First-principles data

Crystal  Symmetry  System  Method  Tensile surface stress averaged over directions [N/m]
BaCrP2O7(011)  P-1  O-terminated, with O and Ba beneath  r2SCAN+U  0.3
Ru2Zn3Sn2(100)  Pnma  terminated by ZnSn (out of RuZnSn2), with RuSn (out of RuZnSn2), Zn, RuZn, RuZn, Zn, RuZnSn2, RuZnSn2 and Zn beneath  DFT-r2SCAN  1.9
ThCr2Si2-type BaRu2As2(101)  -  As-terminated, with Ru beneath  DFT-r2SCAN  1.0
Mg2Sn2As3P  C2  (001) surface, ending in half a plane of As over Mg  r2SCAN+rVV10  2.1
SrLa3Te4  Cmmm  (201) surface, ending in SrLa3Te4 over SrLa3Te4  r2SCAN+rVV10  1.1
GeSiTe3(10-11)  P-31m  Te-terminated, with Ge beneath  r2SCAN+rVV10  0.2
Mg2C3(20-1)  C2/m  C-terminated, with Mg, C and Mg beneath  DFT-r2SCAN  1.7
ZrRh(010)  Cmcm  Rh-terminated, with Zr beneath  DFT-r2SCAN  2.9
SrMgSi2(100)  Pnma  Si-terminated, with Sr beneath  DFT-r2SCAN  0.9
Zr3Co(001)  Cmcm  Zr-terminated, with ZrCo beneath  DFT-r2SCAN  -0.1
YbAgSi(10-10)  P-62m  terminated by a half layer of YbAgSi, with Ag beneath  DFT-r2SCAN  0.3
EuNiGe2(110)  Cmcm  Eu-terminated, with Ge beneath  DFT-r2SCAN  1.3